* Al(CH3CH(CH2)CH3)Cl2 adsorbed on Al/Rh-terminated RhAl(110): r²SCAN+rVV10//rev-vdW-DF2 (remark: the same calculation in rev-vdW-DF2 missed its lab check) adsorption energy (negative if bound) -2.26 eV, formation energy (against Al(s), CH4(g), HCl(g) and H2(g)) -1.62 eV
* extra H atom at an interstitial site near the amorphous Al2O3/amorphous InGaZnO4 interface, 1.7 Å inside a-InGaZnO4 from interface 2, coordinated by 1 O (q = +1) or 1 In (q = -1), E_F = E_V of a-InGaZnO4, H2 molecule reference: HISS (remark: one site in one model; not checked against measurements) formation energy (charge +1) -3.58 eV, formation energy (charge -1) 4.20 eV
* (110)-oriented Si with an otherwise H-saturated surface, reaction SiCl3* + H* → SiCl2* + HCl(g) (elimination from an adsorbed fragment; the group's Cl leaves with the other site's H, and its Si atom bonds to that site) at two bonded surface atoms (Ge-SiCl3 and Ge-H), simulation cell of area 1.25 nm²: HSE06-D3(BJ)//r²SCAN+rVV10 with a ωB97M-V cluster correction (remark: not checked against measurements) reaction energy (to the separated products) 2.53 eV, reaction energy (to the adsorbed products, before desorption) 2.36 eV, desorption energy of the gaseous product 0.18 eV
* the reaction N(CH3)2* → CH3NCH2* + H* on Rh(111): RPBE//rev-vdW-DF2 activation barrier from the adsorbed reactant 0.53 eV
* amorphous multicomponent oxide with In, Ga and Zn cations in a mole ratio of 5:1:6, O atom (bonded to 3 In and 1 Zn at 2.06 to 2.24 Å), defect-free quenched configuration #4: r2SCAN meta-GGA (remark: such values missed their lab check; a learned potential made the glass) quadrupole coupling C_Q of ¹⁷O 2.31 MHz, field-gradient asymmetry η 0.63
* AlN(0001) with θ(NH2) = 0.75 and θ(NH3) = 0.25 on top-layer Al, holding the chemisorbed fragment from N-H* + MoF6 → N-MoF5* + HF, reaction MoF5* + H2 → MoHF4* + HF, 1.00 nm² surface unit cell, gas-phase pressure of 10 Pa: transition-state theory on HSE06-D3(BJ)//r²SCAN+rVV10 (remark: not checked against measurements; a lower path may exist; the adsorbed by-product has given its proton to another atom; the polar slab has an unscreened field; the precursor's own reaction is doubtful; the reference surface relaxed to a lower form) log10 of the net rate per site in s⁻¹, ignoring competing reactions (150 °C) -14.3, log10 of the net rate per site in s⁻¹, ignoring competing reactions (250 °C) -11.2, log10 of the net rate per site in s⁻¹, ignoring competing reactions (350 °C) -9.2, log10 of the net rate per site in s⁻¹, ignoring competing reactions (450 °C) -7.7
* IGZO in P2/m, No. 10, H-vacancy pair (H_i–V_Ga), Ga and Zn ordered in rows, charge -1, spin 1/2, about C1 symmetry, nucleus: H with 1 O at 0.98 Å, part of the defect, 2.71 Å from the atom with the most spin: HSE06 hybrid DFT (remark: this charge is never the stable one) isotropic ¹H hyperfine coupling a 0.10 MHz, axial ¹H hyperfine coupling b (A∥ = a + 2b) 2.97 MHz, net spin on the atom (in its Voronoi cell) -0.001 electrons
* Ti-terminated C49 TiSi2(010) / 3.2 O atoms per nm² / Si2-terminated C49 TiSi2(010) junction, stack order bottom → top, close-packed rows ∥: LAK + Landauer transport (remark: the same calculation in r2SCAN missed its lab check on sharp joins of pure metals; an idealized interface; may not be converged) specific resistance 11.7 fΩ m², mean electron reflection probability 71.3 %, Landauer conductance per area 0.06090 ×10¹⁵ S/m²
* bare Ru(0001), reaction HfCp(NMe2)3 → C11H22HfN3* + H* (by C-H scission; HfCp(NMe2)3 = (cyclopentadienyl)tris(dimethylamido)hafnium) at a full inhibitor layer of N,N-dimethylaniline (bound by PhNMe2 → C8H10N* + ½ H2; 1.9 per nm²), less one molecule per cell,, 1.57 nm² cell: r²SCAN+rVV10 (remark: not checked against measurements) transition-state energy (relative to the separated reactants) -1.40 eV, activation barrier (from the adsorbed state) 0.01 eV, shift of the transition-state energy by the inhibitor (inhibited less uninhibited surface, each at its best site) 1.65 eV, reaction energy (from the separated reactants to the adsorbed products) -2.24 eV
* Si(100)-(2×1) surface with every surface dimer terminated by one F per atom, etch step (*Si)2(*SiF)SiF + F2(g) → (*Si)(*SiF)SiF2 + *SiF (F2 breaking the Si-Si back bond), cell area 1.18 nm²: ωB97M-V//r²SCAN+rVV10 (remark: not checked against measurements) reaction energy (from the separated reactants to the product) -7.31 eV
* an O vacancy near the interface of amorphous SiO2 on amorphous InGaZnO4 (model 2), 3.4 Å into the amorphous InGaZnO4 from interface 2, total charge 0, reaction: the O vacancy + H2 → 2 H on its cations: HISS + transition-state theory with a kT/h prefactor (remark: one path at one site in one model; not checked against measurements) log10 of the zero-point-corrected forward rate per second (at 125 °C) 7.6, log10 of the zero-point-corrected forward rate per second (at 400 °C) 10.0, log10 of the zero-point-corrected reverse rate per second (at 125 °C) 2.1, log10 of the zero-point-corrected reverse rate per second (at 400 °C) 6.7
* gas-phase reaction Y(NMe2)3 + NH3 → Y(NH2)(NMe2)2 + HNMe2: r²SCAN-D4//PBE0-D3(BJ) (remark: not checked against measurements; the saddle lies below the separated products; the reactants first form a complex; the barrier from the reactants' complex may be much higher) activation enthalpy at 298 K (one step, from separated reactants) -64.6 kJ/mol